r²SCAN predicts that CuInGe₂O₆ (R3) has a volume of 10 Å³ per atom.

MACE-MPA-0 (machine-learned potential) predicts that Ti₂CrFe (Fm-3m) has a volume of 13 Å³ per atom.